crystal; space group; case; method; remark; CBM effective mass [m0]
Mo4SeTe7; P3m1; -0.5% uniaxial strain along [1-100]; PBEsol; doubtful: the k-points may have missed a band edge, or a crossing of bands; 0.82
theta-aluminum oxide; -; -0.8% biaxial strain in the (001) plane; PBE; -; 0.38